| crystal | symmetry | case | functional | remark | result |
|---|---|---|---|---|---|
| Pd2Al3 | P-3m1 | free-standing 0.52 nm thick (0001) film, 5 atomic layers, both faces Al-terminated and cut 1.02 Å above the next Pd layer | PBEsol on rescaled r2SCAN geometries | - | density of states at the Fermi level 0.273 states/(eV atom) |
| tetragonal CuAl2 | I4/mcm, No. 140 | unsupported (101) film with a thickness of 1.12 nm, made, 18 atomic layers, both faces Al-terminated and cut 0.34 Å above the next Cu layer, with 4.3 O atoms/nm² adsorbed in an ordered layer on the top face | r2SCAN | - | density of states at the Fermi level (per atom of the conductor) 0.335 states/(eV atom) |
| cubic OsAl | Pm-3m, No. 221 | free-standing [111] nanowire (d = 0.57 nm), 10 atoms per repeat, as Al5Os5 | r2SCAN | partly reconstructed from the ideal cut; magnetic here, unlike the bulk, perhaps spuriously; functionals differ widely on its moments | density of states at the Fermi level 0.397 states/(eV atom) |
| Al3Hf | I4/mmm | free-standing 0.47 nm thick (112) film, D022 structure, 2 atomic layers | PBEsol on rescaled r2SCAN geometries | - | density of states at the Fermi level 0.284 states/(eV atom) |
| cubic RuAl | Pm-3m, No. 221 | randomly distributed substitutional Sb on Al sites, 6.1 per 100 lattice sites, or 12% of the Al sites | PBEsol | - | density of states at the Fermi level 0.73 states/(eV atom) |
| tetragonal Mo2N | I41/amd, No. 141 | unsupported (001) film with a thickness of 1.19 nm, made, 18 atomic layers | PBEsol on rescaled r2SCAN geometries | - | density of states at the Fermi level 0.628 states/(eV atom) |
| cubic Rh | Fm-3m, No. 225 | randomly distributed substitutional Ar on Rh sites, 5.8 per 100 lattice sites | PBEsol | - | density of states at the Fermi level 1.3 states/(eV atom) |
| trigonal Cu2Al3 | P-3m1, No. 164 | unsupported (0001) film with a thickness of 2.99 nm, made, 30 atomic layers, both faces Al-terminated and cut 0.95 Å above the next Cu layer | PBEsol on rescaled r2SCAN geometries | run without spin, though it may be magnetic | density of states at the Fermi level 0.359 states/(eV atom) |
| hexagonal Co | P63/mmc, No. 194 | unsupported (0001) film with a thickness of 1.19 nm, made, 6 atomic layers, with 9.6 H atoms/nm² adsorbed in an ordered layer on the top face | RPBE on rescaled PBEsol geometries | - | density of states at the Fermi level (per atom of the conductor) 0.975 states/(eV atom) |
| cubic Nb3Al | Pm-3n, No. 223 | free-standing [110] nanowire (d = 0.46 nm), 7 atoms per repeat, as Al2Nb5 | RPBE on rescaled r2SCAN geometries | - | density of states at the Fermi level 0.824 states/(eV atom) |
| orthorhombic TiSi2 | Fddd, No. 70 | randomly distributed substitutional In on Si sites, 2.9 per 100 lattice sites, or 4% of the Si sites | r2SCAN on PBEsol geometries | - | density of states at the Fermi level 0.37 states/(eV atom) |
| Cu | Fm-3m | free-standing 1.14 nm thick (110) film, 9 atomic layers, with 5.5 F atoms/nm² adsorbed in an ordered layer on the top face | r2SCAN | - | density of states at the Fermi level (per atom of the conductor) 0.309 states/(eV atom) |